First-principles data

When RbAlTh2Ti2O10 (P21/c, monoclinic) is calculated with DFT (PBEsol), the calculated minimum direct band gap is 3.02 eV. We ran DFT (r2SCAN) on Ni3Ta7O20 (C2/m, monoclinic) (remark: the magnetic order is undecided) and found that its total magnetic moment per atom is 0.00 Bohr magnetons per atom. We ran r2SCAN+U on Ni23OsO24 (P-3m1) and found that its largest site-resolved magnetic moment is 1.68 Bohr magnetons, its μ_0M_s is 0.05 T and its FM stabilisation energy against the most favourable competing order is -101 meV per magnetic atom. When Cu3TiO4 (P2/m, monoclinic) is calculated with r2SCAN+U, the shear modulus G is 41 GPa and the Young's modulus is 113 GPa. We ran HSE06+D3 on PtMo17S36 (Amm2) and found that its volume is 16.7 Å^3/atom. We ran DFT (r2SCAN) on Mn3FeGe2 (Ibam, orthorhombic) and found that its total magnetic moment per atom is 0.00 Bohr magnetons per atom. We ran the study of a defect (r2SCAN, against HSE06's band edges) on an oxygen vacancy (VO) in Hf2ZrO6 (P42/mnm, tetragonal) and found that its E_f(V_O) at E_F = E_VBM + E_g/2 in the O-poor limit is -0.13 eV. We ran DFT (r2SCAN) on TiCoPo (F-43m) and found that its crystallographic density D_x is 9.33 g/cm3, its formation energy ΔE_cp relative to the most competing phases is 406 meV/atom, its crystal binding energy relative to isolated atoms is 3.87 eV atom⁻¹ and its electronic density of states at the Fermi level N(E_F) is 0.34 per eV per atom.